Formula  Space group  Theory  Nearest-neighbour Co–P distance [Å]  Nearest-neighbour Ba–P distance [Å]
Ba2Co5P4  No. 12  r²SCAN  2.16  3.23